Simulation summary

CaSrBaH4Cl2 (space group I4mm, #107) by an estimate of Ce³⁺'s light (r2SCAN+U ΔSCF and a learned potential's force constants, scaled to measurement) -> predicted energy of the 5d–4f luminescence of Ce³⁺ 1.57 eV
Heusler Ru2TaAl (space group Fm-3m) by r2SCAN -> formation energy -0.83 eV/atom